{"compound": "Y16InRu15O48", "space_group": "No. 2", "method": "r²SCAN", "shear modulus of elasticity [GPa]": 76, "Young's modulus [GPa]": 202}
{"compound": "CoNiSi4", "space_group": "No. 166", "method": "GGA-PBEsol", "shear modulus of elasticity [GPa]": 82, "Young's modulus [GPa]": 215}
{"compound": "Mg2CdSe3", "space_group": "No. 36", "method": "r²SCAN", "shear modulus of elasticity [GPa]": 16, "Young's modulus [GPa]": 44}
{"compound": "Mn16Rh15GaSi16", "space_group": "No. 8", "method": "GGA-PBEsol", "shear modulus of elasticity [GPa]": 74, "Young's modulus [GPa]": 193}
{"compound": "Ca24AuHf3O32", "space_group": "P4/mmm", "method": "r²SCAN", "shear modulus of elasticity [GPa]": 71, "Young's modulus [GPa]": 175}
{"compound": "Hf2AsTe2", "space_group": "R-3m", "method": "GGA-PBEsol", "shear modulus of elasticity [GPa]": 28, "Young's modulus [GPa]": 68}
{"compound": "calcite LuBO3", "space_group": "R-3c", "method": "r²SCAN", "shear modulus of elasticity [GPa]": 70, "Young's modulus [GPa]": 184}
{"compound": "NaBa4B3N6", "space_group": "No. 229", "method": "r²SCAN", "shear modulus of elasticity [GPa]": 32, "Young's modulus [GPa]": 83}
{"compound": "Ni5(PO4)4", "space_group": "P-1", "method": "r²SCAN", "shear modulus of elasticity [GPa]": 46, "Young's modulus [GPa]": 117}
{"compound": "Ag2SnSe3", "space_group": "Cmc21", "method": "r²SCAN", "shear modulus of elasticity [GPa]": 11, "Young's modulus [GPa]": 32}
{"compound": "HfZrN2", "space_group": "No. 123", "method": "r²SCAN", "shear modulus of elasticity [GPa]": 162, "Young's modulus [GPa]": 406}
{"compound": "aragonite-type BaCO3", "method": "r²SCAN+rVV10", "shear modulus of elasticity [GPa]": 24, "Young's modulus [GPa]": 63}
{"compound": "Ni6CuZn3", "space_group": "No. 11", "method": "r²SCAN", "shear modulus of elasticity [GPa]": 63, "Young's modulus [GPa]": 170}
{"compound": "Y3GaS6", "space_group": "No. 36", "method": "r²SCAN", "shear modulus of elasticity [GPa]": 33, "Young's modulus [GPa]": 85}
{"compound": "BaBiO(BO3)", "space_group": "No. 62", "method": "r²SCAN+rVV10", "shear modulus of elasticity [GPa]": 33, "Young's modulus [GPa]": 84}
{"compound": "Cu3Au-type NbIr3", "method": "r²SCAN", "shear modulus of elasticity [GPa]": 223, "Young's modulus [GPa]": 548}
{"compound": "NaHg2O2I", "space_group": "No. 180", "method": "r²SCAN+rVV10", "shear modulus of elasticity [GPa]": 12, "Young's modulus [GPa]": 34}
{"compound": "Ca16NiSi7O32", "space_group": "No. 1", "method": "r²SCAN", "shear modulus of elasticity [GPa]": 54, "Young's modulus [GPa]": 139}
{"compound": "Ba2(O2)F2", "space_group": "No. 12", "method": "r²SCAN+rVV10", "shear modulus of elasticity [GPa]": 31, "Young's modulus [GPa]": 81}
{"compound": "SrZnIn2Sn", "space_group": "No. 107", "method": "r²SCAN+rVV10", "shear modulus of elasticity [GPa]": 21, "Young's modulus [GPa]": 54}
{"compound": "Zr5CuPb3", "space_group": "No. 193", "method": "r²SCAN", "shear modulus of elasticity [GPa]": 66, "Young's modulus [GPa]": 165}
{"compound": "Rb4Mg3F10", "space_group": "No. 139", "method": "r²SCAN", "shear modulus of elasticity [GPa]": 31.7, "Young's modulus [GPa]": 81}
{"compound": "TcAl6", "space_group": "No. 63", "method": "r²SCAN", "shear modulus of elasticity [GPa]": 73.7, "Young's modulus [GPa]": 183}
{"compound": "MgTaN2", "space_group": "I41/amd", "method": "r²SCAN", "shear modulus of elasticity [GPa]": 192, "Young's modulus [GPa]": 464}